Calculated properties

cubic Ag1 Pd1 Zn2 [#225]
functional: TM
electronic density of states near the Fermi level (within about 0.2 eV): 0.309 states/eV per atom
mean Fermi velocity ⟨vF⟩: 11.43 10⁵ m/s

tetragonal Ag2 B1 Ba1 Se4 [#121], neutral silver-site vacancy, 32-atom cell, from the pure elements
functional: PET-OMAD-S (machine-learned potential)
E_f: 0.63 eV

tetragonal Ag1 Cu1 Sb1 [#129], (001) surface plane, 12.6 Å film
functional: PBEsol
remark: doubtful
electronic density of states near the Fermi level (within about 0.2 eV): 0.441 states/eV per atom

triclinic Cu1 Li5 O4 [#2]
functional: PBEsol
orientationally averaged effective hole mass (harmonic average): 2.353 m₀
G_Hill: 42.85 GPa
Young's modulus (Voigt–Reuss–Hill average): 108.9 GPa
isotropic Poisson ratio (VRH): 0.271
polycrystalline P-wave velocity: 6.673 km/s

orthorhombic Nb1 Pt1 Si1 [#62], (110) surface plane, 9.8 Å film
functional: r2SCAN
E_surf: 2.33 J/m²

YGa3Al2 [P-3m1], (10-10) surface, 15.7 Å film
functional: r²SCAN+SOC
electronic density of states near the Fermi level (within about 0.2 eV): 0.316 states/eV per atom

orthorhombic Cu1 O3 Si1 [#51], copper-site gold, 1 in 6
functional: mTASK
remark: not the ground state
net spin magnetization integrated over the cell: 4 μB
maximum spin magnetic moment on a single atom: 0.719 μB

trigonal ordered In0.25Ga0.25Al0.5N [#156], neutral aluminum antisite on the gallium site (site 1 of 2), 48-atom cell, from the pure elements
functional: MACE-MPA-0 (machine-learned potential)
E_f: -1.83 eV

tetragonal Ag1 Al3 Mn2 [#123]
functional: PBEsol
polycrystalline transverse sound velocity: 3.153 km/s
Debye temperature ΘD from the average sound velocity: 437.7 K

Be2STe [I-42d], As substituting for S, 1 in 8
functional: DD-RSH-CAM
theoretical largest energy gap near the Fermi level: 1.806 eV
theoretical HOMO-LUMO gap: 0.000 eV
maximum spin magnetic moment on a single atom: 0.268 μB

Sr2Ir [Fm-3m], (110) surface, 12.6 Å film
functional: HSE06
electronic density of states near the Fermi level (within about 0.2 eV): 0.765 states/eV per atom

orthorhombic Co1 Ni5 Pd1 Sb1 [#24]
functional: PBEsol
electronic density of states near the Fermi level (within about 0.4 eV): 1.167 states/eV per atom
spin polarization P close to the Fermi level: -56.55 %
maximum spin magnetic moment on a single atom: 1.881 μB
alloy formation enthalpy from the P4/mmm parent compounds CoNi6Sb and CoPd6Sb: 21.30 meV per atom

triclinic Cu2 La1 Ni1 [#2], (001) surface plane, 6.0 Å film
functional: PBEsol
electronic density of states near the Fermi level (within about 0.2 eV): 0.928 states/eV per atom

α-Sn [Fd-3m], Al substituting for Sn, 12.5% Al
functional: HSE06
electronic density of states near the Fermi level (within about 0.4 eV): 0.351 states/eV per atom

tetragonal Fe2 Mn2 Ni3 Pd1 [#123], (110) surface plane, 7.5 Å film
functional: PBEsol
E_surf: 2.25 J/m²

La4SnSe3 [I4/mmm], (100) surface, 12.3 Å film
functional: HISS
work function Φ: 2.69 eV

hexagonal ordered Hf0.5Ti1.5C [#194], neutral hydrogen at an interstitial site, 48-atom cell, from the pure elements
functional: PBEsol
E_f: -0.77 eV

rhombohedral Au3 Ti1 Zn3 [#148]
functional: HSE06
theoretical electronic band gap: 0.00 eV

trigonal Br2 Cl1 Cs3 [#164]
functional: HSE06
theoretical minimum direct band gap: 5.535 eV

monoclinic As1 In6 N2 P3 [#8], arsenic-site silicon, 1 in 4
functional: r2SCAN
lattice parameter a: 6.874 Å
lattice constant b: 11.93 Å
cell length c: 6.909 Å
mean distance between the dopant and its 4 nearest neighbours: 2.601 Å
atomic volume change ΔΩ/Ω0: -0.064 %

rhombohedral C1 Cr1 N4 Ti4 [#160], neutral carbon-site vacancy, 40-atom cell
functional: HSE06
net spin magnetization integrated over the cell: 9.213 μB
maximum spin magnetic moment on a single atom: 2.535 μB

orthorhombic K1 Nb2 O6 Sr1 [#65], oxygen-site boron (site 2 of 2), 1 in 18
functional: HSE06
ΔE_sub: 8.30 eV

triclinic Ge4 Ni2 Sn1 Y4 [#2], germanium-site gallium (8-fold site), 1 in 12
functional: HISS
electronic density of states near the Fermi level (within about 0.4 eV): 0.251 states/eV per atom

monoclinic As2 Se3 [#12], arsenic-site sodium (6-fold site), 1 in 12
functional: HSE06
theoretical largest energy gap near the Fermi level: 1.172 eV
theoretical HOMO-LUMO gap: 0.000 eV
experimental value: undoped As2 Se3 (amorphous): optical gap = 1.76 eV (300 K, liquid quenched)